DFT results

SiC (F-43m, no. 216), Al_i at the Si-terminated core of the Lomer dislocation, Burgers vector 1/2⟨110⟩, line along ⟨110⟩, glide plane (001), core structure: 5/7 ring, one defect per 12.3 Å of line; r2SCAN (remark: the crystal between the cell's cores is strongly sheared); dNN(Al), bulk, q = +3: 1.89 Å; Lowdin charge of Al, bulk defect in charge state +3: 0.89 e